Computed values

When PbSe [I-43m, no. 217] is calculated with GW (G0W0 from HSE06), the calculated smallest direct gap is 3.471 eV and the median energy of the optical transitions is 6.028 eV. Experiment gives PbSe (rocksalt, Fm-3m) a smallest direct gap of 0.29 eV (300 K). We ran evGW0@r2SCAN on ordered Si₀.₅Ge₀.₅ [P-6m2, no. 187] (-0.75% (10-10) biaxial strain) and found that its calculated smallest direct gap is 1.396 eV. When AlIn₄P₃Sb₂ [I-4m2, no. 119] is calculated with DFT-PBEsol, the lowest optical phonon at the zone centre (negative if imaginary) is 40.39 cm⁻¹. When alpha-Sn (+4.5% shear, axes [001] and [110]) is calculated with OFR2, the density of states within about 0.2 eV of the Fermi level is 0.053 states/eV per atom, the energy relative to the unstrained cell is 8.218 meV/atom and the shear stress is 1.296 GPa.